Calculated properties

[r2SCAN+rVV10] (101̄0)-oriented hexagonal Sc₃AsTe₃ surface (P6₃/m, no. 176), Te termination above Sc: work function = 5.85 eV
[r2SCAN+rVV10 with HSE06 band edges] tetragonal Cd₂TeSe (I4̄2d, no. 122), Se interstitial (Seᵢ), in the growth environment that most promotes this defect (remark: further charges may be stable): E_form at the VBM (q = +2) = 1.29 eV, E_form at the VBM (q = +1) = 1.55 eV, E_form at the VBM (q = 0) = 1.75 eV, E_form at the VBM (q = -1) = 4.12 eV
[r2SCAN meta-GGA] (111)-oriented cubic PrTi₂Al₂₀ surface (Fd3̄m, no. 227), 3 Al termination above TiAl₃: work function = 4.38 eV
[HSE06 hybrid DFT] rutile TiO₂ (P4₂/mnm, no. 136), Nb substitutional on Ti next to interstitial H (Nb_{Ti}–Hᵢ) (remark: sensitive to the host's soft mode): association energy for Fermi level at the host's own trapped hole's level (energy cost of separating the pair) = 0.00 eV, association energy for Fermi energy at mid-gap (energy cost of separating the pair) = 0.00 eV, association energy for Fermi level at the host's own trapped electron's level (energy cost of separating the pair) = -0.01 eV, association energy for neutral pair from neutral constituents (energy cost of separating the pair) = -0.01 eV
[r2SCAN+rVV10 with HSE06 band edges] monoclinic Ba₃Sn₂P₄ (P2₁/c, no. 14), missing Sn atom (v_{Sn}), at (0.35, 0.62, 0.41) on a 4e lattice site (remark: further charges may be stable): free-to-bound emission linewidth at 300 K (hole capture in charge state 0) = 0.32 eV
[HSE06 hybrid DFT] (100)-oriented triclinic BaZnP₂O₇ surface (P1̄, no. 2), O termination above O and BaZnO, from the bulk band edges: electron affinity (EA) = 1.61 eV
[r2SCAN meta-GGA] ZrRh₀.₇₅Co₀.₂₅P (Pnma, no. 62), randomly mixed alloy: alloy mixing energy E_mix = 10.0 meV/atom, interaction parameter Ω = 0.160 eV per shared site, ρ = 7.94 g/cm^3, excess volume over the linear Vegard interpolation between end members = 0.2 %
[r2SCAN+U] SrNi2(AsO4)2 (R-3), (01-12) surface, ending in O over Ni: perpendicular relaxation of the outermost oxygen atoms away from the slab's central plane = 0.00 angstrom
[r2SCAN+rVV10] Cd0.75Pd0.25Se (P63mc), random alloy (remark: The cell didn't keep the structure that is given, since its atoms moved up to 1.1 Å from their sites and it was strained by 6%, so its values are those of a distorted form): ΔEf = -0.49 eV/atom
[r2SCAN+rVV10 with HSE06 band edges] rhombohedral Bi₆TeO₁₂ (R3̄, no. 148), Te interstitial (Teᵢ) (remark: further charges may be stable): (6+/4+) thermodynamic transition level above the valence band edge = 1.39 eV, (6+/4+) thermodynamic transition level below the conduction band edge = 2.13 eV, (4+/2+) thermodynamic transition level above the valence band edge = 1.66 eV, (4+/2+) thermodynamic transition level below the conduction band edge = 1.86 eV
[r2SCAN+rVV10 with HSE06 band edges] tetragonal BiOCl, S substitutional on Cl (S_{Cl}) (remark: further charges may be stable): ZPL energy for electron capture by the 0 charge state = 2.28 eV, dFC (electron capture, initial charge state 0) = 0.78 eV, average vibrational quantum for electron capture by a centre of charge 0 = 33 meV, lower-bound estimate of the Huang–Rhys parameter S for electron trapping in charge state 0 = 23.4, classical CC-diagram barrier to nonradiative electron trapping by a defect of charge 0 = 0.73 eV, photoluminescence peak energy for radiative recombination of a conduction-band electron with the defect in charge state 0 = 1.50 eV
[r2SCAN+rVV10] monoclinic Mg₂P₂Se₆ (C2/m, no. 12): ΔEf = -0.73 eV/atom